Q: What does rev-vdW-DF2 give for BP [P-6m2]?
A: The lowest optical phonon at the zone centre (negative if imaginary) is 42.72 cm⁻¹.

Q: What does r2SCAN+rVV10 give for tetragonal ReSO₆ [I4/mmm] (at 7.5 GPa)?
A: The density of states within about 0.4 eV of the Fermi level is 0.272 states/eV per atom.

Task: estimate the r2SCAN+D4 result for a free-standing 2D crystal of BiSbSe₃ (+1.5% biaxial strain in its plane) (remark: doubtful).
Answer: electron affinity 5.2 eV

Q: What does revTPSS give for rhombohedral ordered Sn₀.₂₅Si₀.₂₅Ge₀.₅ [R3m] (-0.8% uniaxial strain along [0001])?
A: The volume is 25 Å³/atom.